Calculated properties

Calculations on monoclinic LaNiIn in C2/m, monoclinic with r2SCAN meta-GGA yield an occupation n_5s per In atom of 1.1, a mean energy of the filled indium 5s states measured from the Fermi level of -5.98 eV, an occupation n_5p per In atom of 2.2 and a mean energy of the filled indium 5p states measured from the Fermi level of -2.22 eV.

Calculations on rhombohedral Nb2Cr3Ga in R-3m, rhombohedral with r2SCAN meta-GGA yield an occupation n_4p per Ga atom of 2.4 and a mean energy of the filled gallium 4p states measured from the Fermi level of -3.26 eV.

With r2SCAN meta-GGA, we obtain for tetragonal Rh2HfSn in I4/mmm, tetragonal an occupation n_5p per Sn atom of 2.8 and a mean energy of the filled tin 5p states measured from the Fermi level of -4.32 eV.

With r2SCAN meta-GGA, we obtain for tetragonal DyCuOSe in P4/nmm, tetragonal an occupation n_5d per Dy atom of 1.3, a normalized first moment of the occupied Dy 5d projected density of states about the VBM of -4.51 eV, an occupation n_3d per Cu atom of 9.8, a normalized first moment of the occupied Cu 3d projected density of states about the VBM of -2.11 eV, an occupation n_2p per O atom of 4.9 and a normalized first moment of the occupied O 2p projected density of states about the VBM of -4.16 eV.

Calculations on monoclinic lithium orthotantalate in P2/c, monoclinic with r2SCAN meta-GGA yield an occupation n_5d per Ta atom of 2.4, a normalized first moment of the occupied Ta 5d projected density of states about the VBM of -3.30 eV, an occupation n_2p per O atom of 5.1 and a normalized first moment of the occupied O 2p projected density of states about the VBM of -1.80 eV.

Calculations on triclinic Pb3Fe2F12 in P-1, triclinic with r²SCAN+U yield an occupation n_2p per F atom of 5.6 and a normalized first moment of the occupied F 2p projected density of states about the VBM of -2.53 eV.

Calculations on hexagonal Y2Fe6Ge3 in P-62m, hexagonal with r2SCAN meta-GGA yield an occupation n_4d per Y atom of 2.3, a mean energy of the filled yttrium 4d states measured from the Fermi level of -2.51 eV, an occupation n_3d per Fe atom of 6.7, a mean energy of the filled iron 3d states measured from the Fermi level of -2.55 eV, an occupation n_4s per Ge atom of 1.4 and a mean energy of the filled germanium 4s states measured from the Fermi level of -9.11 eV.

Calculations on Na2NpO4 in Pbam with r²SCAN+U yield an occupation n_6d per Np atom of 1.7, a normalized first moment of the occupied Np 6d projected density of states about the VBM of -3.47 eV, an occupation n_5f per Np atom of 3.6, a normalized first moment of the occupied Np 5f projected density of states about the VBM of -1.58 eV, an occupation n_2p per O atom of 4.6 and a normalized first moment of the occupied O 2p projected density of states about the VBM of -2.37 eV.

Calculations on orthorhombic Y6AuTe2 in Pnma, orthorhombic with r²SCAN+rVV10 yield an occupation n_5p per Te atom of 4.5 and a mean energy of the filled tellurium 5p states measured from the Fermi level of -4.27 eV.

With r²SCAN+rVV10, we obtain for monoclinic C12H14N2 in P2_1, monoclinic an occupation n_2p per C atom of 2.9, a normalized first moment of the occupied C 2p projected density of states about the VBM of -4.48 eV, an occupation n_1s per H atom of 0.6, a normalized first moment of the occupied H 1s projected density of states about the VBM of -5.15 eV, an occupation n_2p per N atom of 3.3 and a normalized first moment of the occupied N 2p projected density of states about the VBM of -4.32 eV.

With r2SCAN meta-GGA, we obtain for tetragonal Ca3InSn2 in P4/mmm, tetragonal an occupation n_5p per Sn atom of 3.5 and a mean energy of the filled tin 5p states measured from the Fermi level of -2.01 eV.

With r²SCAN+U+rVV10, we obtain for triclinic copper(II) hexafluoroantimonate in P-1, triclinic an occupation n_2p per F atom of 5.6 and a normalized first moment of the occupied F 2p projected density of states about the VBM of -2.22 eV.

With r2SCAN meta-GGA, we obtain for hexagonal Sc4SbN3 in P6_3/mmc, hexagonal an occupation n_3d per Sc atom of 1.6, a mean energy of the filled scandium 3d states measured from the Fermi level of -3.59 eV, an occupation n_5s per Sb atom of 1.6, a mean energy of the filled antimony 5s states measured from the Fermi level of -10.28 eV, an occupation n_5p per Sb atom of 3.6 and a mean energy of the filled antimony 5p states measured from the Fermi level of -3.91 eV.

With r2SCAN meta-GGA, we obtain for tetragonal La5YMg2 in I4/mmm, tetragonal an occupation n_5d per La atom of 2.5, a mean energy of the filled lanthanum 5d states measured from the Fermi level of -1.00 eV, an occupation n_4f per La atom of 0.1, a mean energy of the filled lanthanum 4f states measured from the Fermi level of -0.60 eV, an occupation n_4d per Y atom of 1.9 and a mean energy of the filled yttrium 4d states measured from the Fermi level of -0.91 eV.

With r2SCAN meta-GGA, we obtain for monoclinic HfZr5Pd6 in C2/m, monoclinic an occupation n_5d per Hf atom of 2.9, a mean energy of the filled hafnium 5d states measured from the Fermi level of -3.00 eV, an occupation n_4d per Zr atom of 3.0, a mean energy of the filled zirconium 4d states measured from the Fermi level of -2.11 eV, an occupation n_4d per Pd atom of 9.2 and a mean energy of the filled palladium 4d states measured from the Fermi level of -3.81 eV.

With r2SCAN meta-GGA, we obtain for monoclinic Li4GdBiO6 in C2, monoclinic an occupation n_5d per Gd atom of 1.2, a normalized first moment of the occupied Gd 5d projected density of states about the VBM of -2.36 eV, an occupation n_4f per Gd atom of 7.1, a normalized first moment of the occupied Gd 4f projected density of states about the VBM of -1.86 eV, an occupation n_6s per Bi atom of 1.0 and a normalized first moment of the occupied Bi 6s projected density of states about the VBM of -8.32 eV.

With r²SCAN+rVV10, we obtain for La2CoGaBi in P4/mmm an occupation n_5d per La atom of 2.2, a mean energy of the filled lanthanum 5d states measured from the Fermi level of -2.46 eV, an occupation n_4f per La atom of 0.2, a mean energy of the filled lanthanum 4f states measured from the Fermi level of -1.63 eV, an occupation n_3d per Co atom of 7.9 and a mean energy of the filled cobalt 3d states measured from the Fermi level of -2.09 eV.

Calculations on tetragonal YAuSb2 in P4/nmm, tetragonal with r2SCAN meta-GGA yield an occupation n_4d per Y atom of 2.2, a mean energy of the filled yttrium 4d states measured from the Fermi level of -2.81 eV, an occupation n_5d per Au atom of 9.7, a mean energy of the filled gold 5d states measured from the Fermi level of -4.84 eV, an occupation n_5s per Sb atom of 1.6 and a mean energy of the filled antimony 5s states measured from the Fermi level of -9.55 eV.

Calculations on tetragonal BiGaCrO6 in P4_2nm, tetragonal with r2SCAN meta-GGA yield an occupation n_6s per Bi atom of 1.0, a normalized first moment of the occupied Bi 6s projected density of states about the VBM of -9.49 eV, an occupation n_6p per Bi atom of 1.1, a normalized first moment of the occupied Bi 6p projected density of states about the VBM of -4.78 eV, an occupation n_4s per Ga atom of 0.5 and a normalized first moment of the occupied Ga 4s projected density of states about the VBM of -6.43 eV.

Calculations on monoclinic RaCoTeO6 in C2, monoclinic with r²SCAN+U yield an occupation n_2p per O atom of 5.0 and a normalized first moment of the occupied O 2p projected density of states about the VBM of -2.34 eV.

Calculations on monoclinic Co2TaSe3 in P2_1/m, monoclinic with r²SCAN+rVV10 yield an occupation n_3d per Co atom of 7.7, a mean energy of the filled cobalt 3d states measured from the Fermi level of -2.64 eV, an occupation n_5d per Ta atom of 4.0, a mean energy of the filled tantalum 5d states measured from the Fermi level of -3.72 eV, an occupation n_4p per Se atom of 4.5 and a mean energy of the filled selenium 4p states measured from the Fermi level of -4.31 eV.

With r2SCAN meta-GGA, we obtain for orthorhombic Zr3Ir5 in Cmmm, orthorhombic an occupation n_4d per Zr atom of 3.0, a mean energy of the filled zirconium 4d states measured from the Fermi level of -3.41 eV, an occupation n_5d per Ir atom of 8.0 and a mean energy of the filled iridium 5d states measured from the Fermi level of -3.15 eV.

Calculations on cubic Yb4Bi3 in I-43d, cubic with r²SCAN+rVV10 yield an occupation n_5d per Yb atom of 1.6, an occupation n_4f per Yb atom of 13.7, a mean energy of the filled ytterbium 4f states measured from the Fermi level of -0.42 eV, an occupation n_6s per Bi atom of 1.4, a mean energy of the filled bismuth 6s states measured from the Fermi level of -10.76 eV and an occupation n_6p per Bi atom of 3.7.

Calculations on rhombohedral Na2LiAsBr6 in R3, rhombohedral with r²SCAN+rVV10 yield an occupation n_4s per As atom of 2.0, a normalized first moment of the occupied As 4s projected density of states about the VBM of -9.18 eV, an occupation n_4p per As atom of 2.4, an occupation n_4p per Br atom of 5.5 and a normalized first moment of the occupied Br 4p projected density of states about the VBM of -1.51 eV.